First-principles data

When electron-impact ion-pair formation of Ga⁺ and S⁻ from gas-phase GaS is calculated with PBE0-D3(BJ)//ωB97X-D3(BJ) (remark: not checked against measurements), the thermodynamic threshold (T = 0 K) is 7.58 eV.
When the gas-phase dissociative ionization e⁻ + MoCp(CO) → Mo(CO)⁺ + Cp + 2 e⁻ is calculated with r²SCAN-D4//ωB97X-D3(BJ) (remark: not checked against measurements; a ground state's spin is unsure), the thermodynamic threshold (T = 0 K) is 10.48 eV.
When the gas-phase ion-pair formation e⁻ + Al(C5Me5)Me2 → AlMe2⁺ + C5Me5⁻ + e⁻ is calculated with ωB97M-V//ωB97X-D3(BJ) (remark: not checked against measurements), the thermodynamic threshold (T = 0 K) is 8.13 eV.
When the gas-phase dissociative electron attachment e⁻ + tBuCl → tBu + Cl⁻ (parent molecule: tert-butyl chloride) is calculated with r²SCAN-D4//ωB97X-D3(BJ) (remark: not checked against measurements), the thermodynamic threshold (T = 0 K) is -0.19 eV.
We ran r²SCAN-D4//ωB97X-D3(BJ) on the gas-phase dissociative ionization e⁻ + AcOEt → CH3CHOC(O)CH3⁺ + H + 2 e⁻ (parent molecule: ethyl acetate) and found that its thermodynamic threshold (T = 0 K) is 10.61 eV.
We ran B2GP-PLYP-D3(BJ)//ωB97X-D3(BJ) on dissociative electron attachment to gas-phase SnCl₂(NH₃) giving SnCl(NH₃)⁻ (a weakly bound complex of fragments) + Cl (remark: not checked against measurements) and found that its thermodynamic threshold (T = 0 K) is 3.27 eV.
We ran ωB97M-V//ωB97X-D3(BJ) on the gas-phase dissociative ionization e⁻ + ZnEt(OiPr) → ZnEt⁺ + OiPr + 2 e⁻ (remark: not checked against measurements) and found that its thermodynamic threshold (T = 0 K) is 10.72 eV.
We ran PBE0-D3(BJ)//ωB97X-D3(BJ) on gas-phase negative ion formation via e⁻ + CHFClBr → CHClBr⁻ + F (remark: not checked against measurements) and found that its thermodynamic threshold (T = 0 K) is 3.12 eV.